Calculated properties

[PBEsol] Li2VNiS4 (C2/m): mean bond length between the Ni site and its 6 nearest neighbours = 2.346 Å